DFT results

| Compound | Space group | System | Theory | Result | measured |
|---|---|---|---|---|---|
| B1 Hf2 Pt6 | Fm-3m | - | r²SCAN | magnetic moment 0.00 Bohr magnetons per atom | - |
| B4 H2 N4 O7 Si4 | Pm | start: r²SCAN | GW (G0W0@r2SCAN) | calculated electronic band gap 7.27 eV | - |
| PbCu2O3 | Pmmn | - | HSE | calculated minimum vertical gap between the valence and conduction bands 3.16 eV; crystallographic density D_x 6.10 g/cm³; signed distance to the hull of all other phases (positive above) 73 meV per atom | - |
| Ge1 N3 Sr3 | R-3 | - | r²SCAN | V/N 18.9 Å³/atom | - |
| Cr3 O8 Si2 | Cmce | - | HSE | magnetic moment 0.00 Bohr magnetons per atom | - |
| 1T-CrTe2 | P-3m1 | - | r2SCAN+D4 | V/N 26.1 Å³/atom | - |
| Ir1 O3 Sr1 | P6₃22 | - | r²SCAN | formation energy per atom -1.80 eV atom⁻¹ | - |
| K2Sn2O3 | I213 | - | r²SCAN | formation energy per atom -1.59 eV atom⁻¹ | - |
| YCoGa | Pnma | - | GGA-PBEsol | formation energy per atom -0.53 eV atom⁻¹ | - |
| RbC8Te | C2/m | - | r2SCAN+rVV10 | bulk modulus K 67 GPa | - |
| orthorhombic Y₂TiO₅ | - | (210) surface plane, against: GaAs | r²SCAN | IE (semilocal DFT) 6.56 eV; electron affinity (semilocal DFT) 2.69 eV | - |
| y-Y₂Si₂O₇ | - | - | r²SCAN | crystallographic density D_x 4.06 g/cm³; signed distance to the hull of all other phases (positive above) 6 meV per atom; cohesive energy (E_coh) 6.91 eV atom⁻¹ | Y2Si2O7 (keiviite, monoclinic, thortveitite group, C2/m): density 4.05 g/cm³ |
| In1 Mo3 Re3 Se2 Te6 | R3 | - | r2SCAN+rVV10 | V/N 24.0 Å³/atom | - |
| Zr6TlAl6C9Sb2 | P-3m1 | - | r2SCAN+rVV10 | surface energy weighted by Wulff facet area fractions 0.83 J/m2; fractional area of the dominant set of symmetry-equivalent faces on the Wulff polyhedron 71 %; equilibrium morphology flatness 4.58; equilibrium crystal shape (ECS) elongation 1; 5 nm particle formation energy -0.477 eV atom⁻¹ | - |
| Ni1 O1 V3 | Cmcm | no spin | r²SCAN | formation energy per atom -0.86 eV atom⁻¹ | - |
| O6 Pd1 V2 | P-1 | (010) surface plane | r2SCAN+U+rVV10 | γ_surf 0.31 J/m2 | - |